Simulation summary

harmonic transition-state theory on r2SCAN+rVV10//rev-vdW-DF2 gives the reaction Al(C2H5)3* → Al(C2H5)2* + C2H5* on Al/Rh-terminated RhAl(110) precovered with 3.0 CH2CHCH2 per nm² (simulation cell of 1.01 nm² in the surface plane) (remark: the same calculation in rev-vdW-DF2 missed its lab check on clean surfaces' barriers; the barrier may be too high, as the path starts above the reactants' lowest state; no saddle was found on the path; may be too fast, as any rise to the separated fragments isn't counted) a log10 of the reactive sticking probability at 300 °C, assuming no blocking by the layer of -0.2.
harmonic transition-state theory on RPBE//rev-vdW-DF2 gives dissociation of adsorbed Ta(CH3)3Cl2 into Ta(CH2)(CH3)2Cl2* and H* on Si-terminated TaSi2(10-12) bearing 6.5 CH3 per nm² (simulation cell of 1.53 nm² in the surface plane) (remark: the surface itself rearranges; the layer rearranges into a higher form than its reference, and a lower one may exist; a lower path, on which other bonds change too, may exist; may be too fast, as any rise to the separated fragments isn't counted) a log10 of the reactive sticking probability at 300 °C, assuming no blocking by the layer of -46.6.
harmonic transition-state theory on RPBE//rev-vdW-DF2 gives the reaction Ru(CH2CHCHCH2)(PhEt)* → Ru(cyclo[C(CHCH3)CHCHCHCHCH])(CH2CHCHCH2)* + H* on Ru(0001) precovered with 7.5 NH per nm² (1.59 nm² cell, PhEt: ethylbenzene) (remark: the layer has a lower arrangement that the search missed; may be too fast, as any rise to the separated fragments isn't counted) a log10 of the reactive sticking probability at 300 °C, assuming no blocking by the layer of -29.8.
harmonic transition-state theory on optB88-vdW//rev-vdW-DF2 gives MoOCl4(ads) → MoOCl3(ads) + Cl(ads) on Mo3Si(110) (Si termination, O precoverage 14.8 nm⁻²) (simulation cell of 1.35 nm² in the surface plane) (remark: the same calculation in rev-vdW-DF2 missed its lab check on clean surfaces' barriers; the layer has a lower arrangement that the search missed; the surface itself rearranges; the layer rearranges into a higher form than its reference, and a lower one may exist; any barrier to entering the layer is left out; may be too fast, as any rise to the separated fragments isn't counted) a log10 of the reactive sticking probability at 300 °C, assuming no blocking by the layer of -3.3.
harmonic transition-state theory on RPBE//rev-vdW-DF2 gives the reaction AlH3(N(CH3)3)* → AlH3* + N(CH3)3* on Al-terminated Al3Ti(110) precovered with 3.6 N(CH3)2 per nm² (simulation cell of 1.4 nm² in the surface plane) (remark: getting through the layer probably has a higher barrier; no saddle, as the path falls straight to the products; may be too fast, as any rise to the separated fragments isn't counted) a log10 of the reactive sticking probability at 300 °C, assuming no blocking by the layer of -11.9.
harmonic transition-state theory on RPBE//rev-vdW-DF2 predicts that the reaction Pt(CH3)3(Cp)* → Pt(cyclo[CCHCHCHCH])(CH3)3* + H* on Si-terminated PtSi(011) (axes b < a < c) precovered with 15.8 Si per nm² (simulation cell of 1.58 nm² in the surface plane) (remark: the search may have missed a lower arrangement of the layer; the barrier may be far too high, as the top wasn't joined to the reactant; no saddle, as the path falls straight to the products; may be too fast, as any rise to the separated fragments isn't counted) has a reactive sticking coefficient at 300 °C (log10) of -15.4.
harmonic transition-state theory on r2SCAN+rVV10//rev-vdW-DF2 predicts that the reaction WO2Cl2* → WOCl2* + O* on Si-terminated tetragonal WSi2(112) precovered with 4.0 N(CH3)2 per nm² (1.24 nm² cell) (remark: the same calculation in rev-vdW-DF2 missed its lab check on clean surfaces' barriers; the surface itself rearranges; the layer rearranges into a higher form than its reference, and a lower one may exist; any barrier to entering the layer is left out; may be too fast, as any rise to the separated fragments isn't counted) has a log10 of the reactive sticking probability at 300 °C, assuming no blocking by the layer of 0.0.
harmonic transition-state theory on r2SCAN+rVV10//rev-vdW-DF2 gives the reaction AlI3* → AlI2* + I* on Al/Ir-terminated IrAl(110) precovered with 2.9 PF3 per nm² (1.02 nm² cell) (remark: the same calculation in rev-vdW-DF2 missed its lab check on clean surfaces' barriers; the saddle has no imaginary mode on a rigid slab; the layer rearranges into a higher form than its reference, and a lower one may exist; may be too fast, as any rise to the separated fragments isn't counted) a log10 of the reactive sticking probability at 300 °C, assuming no blocking by the layer of 0.0.
harmonic transition-state theory on optB88-vdW//rev-vdW-DF2 gives the reaction NbCl5* → NbCl4* + Cl* on Si-terminated NbSi2(10-12) precovered with 16.9 Nb per nm² (1.53 nm² cell) (remark: the same calculation in rev-vdW-DF2 missed its lab check on clean surfaces' barriers; the surface itself rearranges; counts from the reactant's rearranged layer; the top may be too high, as its layer is in a higher form than the reactant's; the layer is metastable; only an estimate, as no saddle converged; may be too fast, as any rise to the separated fragments isn't counted) a reactive sticking coefficient at 300 °C (log10) of 0.0.
harmonic transition-state theory on rev-vdW-DF2 predicts that the reaction Mo(C6H6)2* → Mo(cyclo[CCHCHCHCHCH])(C6H6)* + H* on the (321) surface of Mo precovered with 6.6 CO per square nanometre (simulation cell of 1.67 nm² in the surface plane) (remark: this method missed its lab check on clean surfaces' barriers; may be too fast, as any rise to the separated fragments isn't counted) has a log10 of the reactive sticking probability at 300 °C, assuming no blocking by the layer of 0.0.
harmonic transition-state theory on rev-vdW-DF2 gives the reaction Co(iPr-dad)2* → Co(iPr-dad)* + iPr-dad* on Co/Si-terminated CoSi(100) precovered with 3.8 I per nm² (1.56 nm² cell, iPr-dad: 1,4-diisopropyl-1,4-diazabutadiene) (remark: this method missed its lab check on clean surfaces' barriers; the barrier may be too high, as the path starts above the reactants' lowest state; the search may have missed a lower arrangement of the layer; a lower path may have been missed; any barrier to entering the layer is left out; DFT didn't follow the whole path; may be too fast, as any rise to the separated fragments isn't counted) a log10 of the reactive sticking probability at 300 °C, assuming no blocking by the layer of -1.9.
harmonic transition-state theory on r2SCAN+rVV10//rev-vdW-DF2 predicts that the reaction SiH3CH3* → CH3* + SiH3* on Ru/Si-terminated CsCl-type RuSi(110) precovered with 13.4 O per nm² (simulation cell of 0.97 nm² in the surface plane) (remark: the same calculation in rev-vdW-DF2 missed its lab check on clean surfaces' barriers; the layer has a lower arrangement that the search missed; the surface itself rearranges; counts from the reactant's rearranged layer; the top may be too high, as its layer is in a higher form than the reactant's; may include a further rebuilding of the surface) has a log10 of the reactive sticking probability at 300 °C, assuming no blocking by the layer of -35.8.
harmonic transition-state theory on rev-vdW-DF2 gives the reaction Al(CH3CH(CH2)CH3)3* → Al(CH3CH(CH2)CH3)2* + CH3CH(CH2)CH3* on Al-terminated RuAl(100) precovered with 1.9 (EtCp) per nm² (simulation cell of 1.61 nm² in the surface plane) (remark: this method missed its lab check on clean surfaces' barriers; counts from the reactant's rearranged layer; the top may be too high, as its layer is in a higher form than the reactant's; the search may have missed a lower arrangement of the layer; any barrier to entering the layer is left out; may be too fast, as any rise to the separated fragments isn't counted) a log10 of the reactive sticking probability at 300 °C, assuming no blocking by the layer of -6.2.
harmonic transition-state theory on optB88-vdW//rev-vdW-DF2 gives the reaction Ni(CO)4* → Ni(CO)3* + CO* on Ni-terminated δ-Ni2Si(100) (axes b < a < c) precovered with 5.7 CH3 per nm² (simulation cell of 1.05 nm² in the surface plane) (remark: the same calculation in rev-vdW-DF2 missed its lab check on clean surfaces' barriers; the layer rearranges into a higher form than its reference, and a lower one may exist; the saddle is mainly another motion than the bond's breaking; may be too fast, as any rise to the separated fragments isn't counted) a log10 of the reactive sticking probability at 300 °C, assuming no blocking by the layer of 0.0.
harmonic transition-state theory on r2SCAN+rVV10//rev-vdW-DF2 predicts that the reaction Rh(Me-amd)(CO)2* → Rh(CO)2* + Me-amd* on Rh(111) precovered with 7.6 CO per nm² (1.57 nm² cell, Me-amd: N,N'-dimethylacetamidinate) (remark: the same calculation in rev-vdW-DF2 missed its lab check on clean surfaces' barriers; any barrier to entering the layer is left out; the slab's lower magnetic state isn't used; may be too fast, as any rise to the separated fragments isn't counted) has a log10 of the reactive sticking probability at 300 °C, assuming no blocking by the layer of 0.0.
harmonic transition-state theory on r2SCAN+rVV10//rev-vdW-DF2 gives the splitting of surface-bound MoO2Cl2 into adsorbed MoOCl2 and one oxygen adatom on the silicon-terminated (112) face of tetragonal MoSi2 precovered with 4.8 chlorine atoms per square nanometer (simulation cell of 1.24 nm² in the surface plane) (remark: the same calculation in rev-vdW-DF2 missed its lab check on clean surfaces' barriers; the saddle has no imaginary mode on a rigid slab; the surface itself rearranges; the layer rearranges into a higher form than its reference, and a lower one may exist; may be too fast, as any rise to the separated fragments isn't counted) a log10 of the reactive sticking probability at 300 °C, assuming no blocking by the layer of 0.0.
harmonic transition-state theory on RPBE//rev-vdW-DF2 predicts that the splitting of surface-bound SiHCl3 into surface-bound SiCl3 and H on the Ni/Si-terminated (111) face of NiSi already carrying 7.8 adsorbed nickel atoms per square nanometer (simulation cell of 1.16 nm² in the surface plane) (remark: no saddle, as the path falls straight to the products; may be too fast, as any rise to the separated fragments isn't counted) has a reactive sticking coefficient at 300 °C (log10) of -0.6.
harmonic transition-state theory on RPBE//rev-vdW-DF2 predicts that the reaction HF* → F* + H* on Si-terminated MnP-type RhSi(011) (axes b < a < c) precovered with 10.1 F per nm² (1.58 nm² cell) (remark: the layer has a lower arrangement that the search missed; the surface itself rearranges; counts from the reactant's rearranged layer; the top may be too high, as its layer is in a higher form than the reactant's; may include a further rebuilding of the surface; any barrier to entering the layer is left out) has a log10 of the reactive sticking probability at 300 °C, assuming no blocking by the layer of -6.4.
harmonic transition-state theory on RPBE//rev-vdW-DF2 gives the dissociation of adsorbed SiH3Br to adsorbed SiH2Br and H on Sc/Si-terminated ScSi(010) (unit cell with c < a < b) (remark: it probably has a faster way to split; no saddle was found on the path) a reactive sticking coefficient at 300 °C (log10) of 0.0.
harmonic transition-state theory on r2SCAN+rVV10//rev-vdW-DF2 predicts that the reaction Ti(CH3)2Cp2* → Ti(cyclo[CCHCHCHCH])(CH3)2(Cp)* + H* on Si-terminated C54-TiSi2(111) precovered with 8.8 Cl per nm² (1.82 nm² cell) (remark: the same calculation in rev-vdW-DF2 missed its lab check on clean surfaces' barriers; the barrier may be far too high, as the path may not begin at the reactant's lowest pose; the surface itself rearranges; counts from the reactant's rearranged layer; the top may be too high, as its layer is in a higher form than the reactant's; may include a further rebuilding of the surface; may be too fast, as any rise to the separated fragments isn't counted) has a log10 of the reactive sticking probability at 300 °C, assuming no blocking by the layer of -24.0.
harmonic transition-state theory on optB88-vdW//rev-vdW-DF2 predicts that Co(CO)3(NO)* → Co(CO)2(NO)* + CO* on the Al/Co-terminated CoAl(110) surface with 14.3 preadsorbed Al atoms/nm² (simulation cell of 0.91 nm² in the surface plane) (remark: the same calculation in rev-vdW-DF2 missed its lab check on clean surfaces' barriers; the surface itself rearranges; only an estimate, as no saddle converged; may be too fast, as any rise to the separated fragments isn't counted) has a reactive sticking coefficient at 300 °C (log10) of 0.0.
harmonic transition-state theory on rev-vdW-DF2 predicts that the reaction HCl* → Cl* + H* on Al-terminated γ-TiAl(110) precovered with 11.0 Cl per nm² (simulation cell of 1.37 nm² in the surface plane) (remark: this method missed its lab check on clean surfaces' barriers; the layer has a lower arrangement that the search missed; the surface itself rearranges; counts from the reactant's rearranged layer; the top may be too high, as its layer is in a higher form than the reactant's; may include a further rebuilding of the surface; the layer is metastable) has a log10 of the reactive sticking probability at 300 °C, assuming no blocking by the layer of -19.3.
harmonic transition-state theory on rev-vdW-DF2 predicts that HCOOH* → COOH* + H* on Ir(211) with 1.6 hfac ligands per nm² preadsorbed (1.82 nm² cell, hfac: hexafluoroacetylacetonate) (remark: this method missed its lab check on clean surfaces' barriers; the barrier may be too high, as the path starts above the reactants' lowest state; the path may rise further; any barrier to entering the layer is left out; only an estimate, as no saddle converged) has a log10 of the reactive sticking probability at 300 °C, assuming no blocking by the layer of 0.0.
harmonic transition-state theory on optB88-vdW//rev-vdW-DF2 predicts that the reaction CoCp(CO)2* → CoCp(CO)* + CO* on Si-terminated CoSi2(111) precovered with 6.1 Co per nm² (simulation cell of 1.49 nm² in the surface plane) (remark: the same calculation in rev-vdW-DF2 missed its lab check on clean surfaces' barriers; may be too fast, as any rise to the separated fragments isn't counted) has a reactive sticking coefficient at 300 °C (log10) of 0.0.